{"compound": "Gd-doped antipolar orthorhombic Pbca ZrO2 with 12.5% Gd on the cation sites and 3.12% charge-compensating O vacancies on the O sites", "system": "epitaxially strained to the (001) plane of the polar phase at -2% biaxial strain, in its own lowest-energy orientation, single Zr28Gd4O62 SQS", "method": "r2SCAN+rVV10", "Bader charge of Gd (average) [e]": 2.20, "Bader charge of Zr (average) [e]": 2.68, "Bader charge of O (average) [e]": -1.35}